Simulation summary

AgScSe2 in P212121; r²SCANh; electronic dielectric constant: 8.66; frequency of the softest optical mode at the Brillouin-zone center: 25 cm-1; highest zone-centre vibrational frequency including the LO shift: 284 cm-1
filled skutterudite Co4Sb12Sn; r2SCAN; root-mean-square band velocity at EF: 4.36 10⁵ m/s; ωp,a: 2.88 eV; Drude plasma frequency for E ∥ b: 2.88 eV; plasma frequency ωp along c: 2.88 eV
ordered Mg0.5Zn0.5O in No. 26; G₀W₀@r²SCAN (with r²SCAN's spin-orbit coupling added); computed lowest direct G₀W₀ quasiparticle gap including SOC: 4.68 eV; lowest direct bandgap relative to the fundamental bandgap (one-shot GW with spin-orbit interaction): 0.00 eV
SiTiY in No. 129; r²SCAN, from the optical spectrum; conduction-electron plasma energy: 2.79 eV
Fe5Zn4 in No. 139; r2SCAN; maximum local magnetic moment: 2.80 Bohr magnetons; magnetization: 1.34 T; magnitude of the spin polarisation P at the Fermi energy: 42 %; energy by which FM order is favored over the best competing order: 98 meV per magnetic atom
Ga6LiTi in No. 123, (113) surface plane; r2SCAN; work function Φ: 4.12 eV
CrO3Sc in No. 161, (11-23) surface plane; r2SCAN (remark: may be polar); surface energy per unit area: 1.88 J m-2
ordered CdTe0.8S0.2 in No. 44; Boltzmann equation in r²SCAN+rVV10; relative coherence contribution to the lattice thermal conductivity at 300 K (BTE, r2SCAN): 4.05 %; ratio of κL in the most conductive direction to that in the least conductive at 300 K (Boltzmann transport, r²SCAN): 1.26; κ_lat along the lowest-conductivity axis (T = 300 K, BTE, r²SCAN): 2.57 W/m-K; average frequency-normalised phonon linewidth at 300 K (Boltzmann transport, r2SCAN): 2.64 %; mean phonon thermal conductivity κph at 300 K calculated using r2SCAN with van der Waals corrections: 2.94 W/m-K
AgO2Sm in No. 166, temperature: 300, mass of: Sm, mass: 65.4; Boltzmann equation in the hybrid HSE06, with Sm's mass set to 65.4; average κL at 300 K (HSE06 BTE, one element's mass modified): 17.88 W/m-K; largest eigenvalue of the κl tensor at 300 K (Peierls–Boltzmann equation, HSE06, mass of one species rescaled): 23.94 W/m-K; smallest principal value of the HSE06 BTE lattice thermal conductivity tensor at 300 K with the mass of one element artificially altered: 14.85 W/m-K; phonon thermal conductivity anisotropy (highest/lowest direction) at 300 K from the Boltzmann equation in HSE06, with mass substitution on one element: 1.61; isotopically pure κ_lat at 300 K (orientational average, phonon BTE, HSE06, mass substitution on one element): 18.24 W/m-K; mean frequency-normalised phonon broadening at 300 K from HSE06 Boltzmann transport with one element's atomic mass artificially changed: 1.40 %
CdGeTe4Tl2 in No. 121; HSE06 with spin-orbit coupling where it matters, over all directions; CBM effective mass: 0.52 m₀
As2TeY3 in No. 71, spin-orbit: if heavy; the Boltzmann equation for a metal (on r²SCAN's electron-phonon coupling, with PBEsol's spin-orbit correction); intrinsic (phonon-limited) resistivity ρe-ph at T = 300 K (r²SCAN plus SOC correction, if any): 19.98 uOhm cm; lowest principal value of ρe-ph at 300 K from r2SCAN with any correction for spin-orbit interaction: 18.89 uOhm cm; r2SCAN electrical resistivity anisotropy ratio (max/min, including any SOC correction): 1.09; electronic mean free path ℓ at T = 300 K from r²SCAN, with any spin–orbit coupling correction included: 11.7 nm; r2SCAN Drude scattering time τ of electrons at 300 K, including any SOC correction: 15.2 fs; line resistivity at 8 nm linewidth and 300 K (square cross-section, r2SCAN with any spin-orbit coupling correction): 36.6 uOhm cm
BrSZr in No. 59, element: S, hole: whole; r2SCAN; E(first peak) − E(first inflection): 2.9 eV